DFT results

r2SCAN+U gives LiVO₂ (C2/m) a field gradient Vzz (Li) of 0.033 ×10²¹ V/m², a field gradient's asymmetry (Li) of 0.11, a quadrupole coupling size (Li) of 0.032 MHz, a highest NQR line (Li) of 0.016 MHz, a field gradient Vzz (V) of 6.24 ×10²¹ V/m² and a field gradient's asymmetry (V) of 0.84.